Calculated properties

Q: What does DFT-HSE06 give for GaB2N3 (Cmcm)?
A: The theoretical band gap is 3.83 eV.

Q: What does DFT-PBEsol give for WTiC2 (R-3m, #166)?
A: The volume is 10.1 Å³/atom.

Task: estimate the DFT-r2SCAN result for Fe2PbSb3O8 (Ama2, #40).
Answer: magnetic moment 0.03 μB/atom

Q: What does PET-OMAD-S (machine-learned potential) give for an ultrathin sheet of ordered AlSe0.5S0.5?
A: The formation energy is -0.75 eV/atom.